Simulation summary

We ran r2SCAN+rVV10 on Y4GePTe2 [P2/m] and found that its bare intraband plasma frequency ħω_p is 3.41 eV, its minimum unscreened plasma energy over polarizations is 2.91 eV, its energy of the lowest-lying plasmon is 0.97 eV, its optical transparency window width ΔE above the plasmon is 0.00 eV, its opaque-surface solar absorptance α_sol is 64 % and its luminous transmittance of a 10 nm thick film is 45 %.